We ran r²SCAN+D3(BJ)-ATM on GaAlS3 (Cc) and found that its directionally averaged hole effective mass (harmonic mean) is 1.508 m_e.
When CuCN2 (copper(II) cyanamide) (Cmcm) (lattice parameters set to NiCN2 values) is calculated with BLYP, the electronic density of states near the Fermi level (within about 0.4 eV) is 0.526 states/eV per atom.
When BaRaCaWO6 (F-43m) is calculated with WC, the computed lowest direct band-gap energy E_dir is 2.870 eV.
When PS (C2/c) (at 1 GPa) is calculated with PET-MAD-S 1.6+D3(BJ) (machine-learned potential) (remark: doubtful: it relaxed to a cell whose proportions differ from the given one's by over 8%; without LO-TO splitting), the ω_max(Γ) is 460 cm⁻¹.